Simulation summary

| compound | space group | system | theory | remark | vacuum work function [eV] |
|---|---|---|---|---|---|
| CuAl3 | R-3m, #166 | (11-20) slab, 4.2-Å-thick slab | MS-B86bl | - | 4.3 |
| Zr2Ni2In | Cmmm, #65 | (110) slab, 15.0-Å-thick slab | r2SCAN meta-GGA | - | 3.7 |
| ScZr2Au6 | C2/m, #12 | (010) slab, 15.3-Å-thick slab | r2SCAN meta-GGA | - | 4.5 |
| ZrBi | P213, #198 | (001) slab, 11.5-Å-thick slab | GGA-PBEsol | - | 4.0 |
| Mn3N | P-6m2, #187 | (11-20) slab, 3.8-Å-thick slab | GGA-PBEsol | doubtful | 4.1 |
| Ta3Ge2 | P4/mbm, #127 | (100) slab, 6.8-Å-thick slab | HSE03 | - | 4.5 |
| ZrNbTe4 | C2/m, #12 | two-dimensional (2D) nanosheet, number of layers: 2 | rev-vdW-DF2 | - | 4.7 |
| Mn2Rh6B | Fm-3m, #225 | (111) slab, 17.9-Å-thick slab | r2SCAN+rVV10 | - | 4.8 |